Simulation summary

Compound	Space group	Case	Functional	Result
Pt4S4SeTe3	Cm	-	DFT-PBEsol	lattice constant a 10.24 Å; lattice constant b 7.516 Å; lattice constant c 8.258 Å
galena (lead(II) sulfide)	Fm-3m, #225	Ir replacing Pb (IrPb), substitution level 1/16	DFT-PBEsol	lattice constant a 5.852 Å; mean distance from the doped site to its 6 nearest neighbours 2.442 Å; change in volume per atom -2.608 %